Calculated properties

Calculations on orthorhombic InSb [No. 53] (-1.5% [001] uniaxial strain) with r2SCAN yield a cell length a of 5.860 Å, a lattice constant b of 24.59 Å, a lattice constant c of 3.111 Å, a density ρ of 7.009 g cm⁻³, a nearest-neighbor distance averaged over all atoms of 3.055 Å and a shortest bond length from Sb to its first coordination sphere of 3.027 Å. Measurements on unstrained InSb (zincblende, F-43m) find a density of 5.7751 g/cm³ (300 K).

With PET-OMAD-S (machine-learned potential), we obtain for triclinic ZnAgCuBr4 [No. 1] an atomic volume of 27 Å3/atom.

With PET-OMAD-S (machine-learned potential), we obtain for rhombohedral MoInN2 [No. 166] a formation energy per atom of 0.0 eV atom⁻¹.

With r2SCAN, we obtain for tetragonal Pd4Zr3Sb4 [No. 121] an atomic volume of 23 Å3/atom.

With r2SCAN, we obtain for orthorhombic Au3Cu2Sb [No. 65] (remark: without LO-TO splitting) a highest-frequency Γ mode without LO–TO splitting of 142 1/cm.

With r2SCAN, we obtain for orthorhombic NbV2TiO8 [No. 21] a formation energy per atom of -2.9 eV atom⁻¹.

Calculations on tetragonal CrLaCl2F4 [No. 139] (+1% (001) biaxial strain) with SOGGA11 yield a largest single-site spin moment (m_max) of 2.775 Bohr magnetons, a MAE (positive for easy axis) of 0.004 meV/atom, a uniaxial magnetocrystalline anisotropy constant Ku (positive for easy axis) of 0.026 MJ/m³ and a M_orb for the most magnetic atomic species of -0.047 Bohr magnetons.

Calculations on tetragonal Nb5S2 [No. 139] with vdW-DF3-opt1 yield an atomic volume of 17 Å3/atom.

Calculations on cubic PdV3N [No. 221] with BEEF-vdW (remark: without LO-TO splitting) yield a highest-frequency Γ mode without LO–TO splitting of 699 1/cm.

With r2SCAN, we obtain for rhombohedral Al2Co4FeW [No. 166] a net spin moment of 1.0 Bohr magnetons per atom.

Calculations on Mg4IrPtAl2 [P-6m2] (+2% biaxial strain in the (0001) plane) with WC+SOC yield a DOS near EF (about ±0.2 eV) of 0.489 states/eV per atom.

Calculations on InB2NAsP [Pm] with r2SCAN yield an atomic volume of 14 Å3/atom.

With PBEsol, we obtain for RbKPb2Sb2 [P3m1] a formation energy per atom of -0.3 eV atom⁻¹.

With r2SCAN, we obtain for trigonal AlY3Mg2 [No. 164] a stiffness matrix element C33 of 125.7 GPa, a stiffness matrix element C44 of 30.20 GPa, a Poisson's ratio (Voigt–Reuss–Hill average) of 0.223, a polycrystalline longitudinal sound velocity of 5.205 km/s, a polycrystalline transverse sound velocity of 3.109 km/s and an elastic Debye temperature θD of 346.0 K.

Calculations on trigonal Sc5BiSe6Te3 [No. 156] with rev-vdW-DF2 yield a formation energy per atom of -1.3 eV atom⁻¹.

Calculations on hexagonal PtUSb [No. 194] with PBEsol (remark: doubtful: this method may have relaxed the cell to another structure than the given one) yield a frequency of the lowest Γ-point optical mode (negative values denote imaginary frequencies) of 64.97 1/cm.